First-principles data

bond-breaking step HCHO* → CH2* + oxygen adatom on iridium (111) with a preadsorbed CH2CHCH2 density of 2.9 nm⁻², 1.03 nm² cell | optB88-vdW//rev-vdW-DF2 (remark: the same calculation in rev-vdW-DF2 missed its lab check on clean surfaces' barriers) | forward activation barrier from the adsorbed reactant 1.01 eV | reverse barrier height, Eb,rev, from products at infinite separation on the surface 1.27 eV | transition-state energy relative to that on the clean surface, both referenced to the gas phase 0.11 eV
reaction Ru(cymene)(tmm)* → Ru(cyclo[C(CH(CH3)2)CHCHC(CH2)CHCH])(tmm)* + H* on Ru(0001) precovered with 10.1 H per nm², 1.59 nm² cell, cymene: p-cymene, tmm: trimethylenemethane | r2SCAN+rVV10//rev-vdW-DF2 (remark: the same calculation in rev-vdW-DF2 missed its lab check on clean surfaces' barriers; the search may have missed a lower arrangement of the layer) | forward activation barrier from the adsorbed reactant 0.32 eV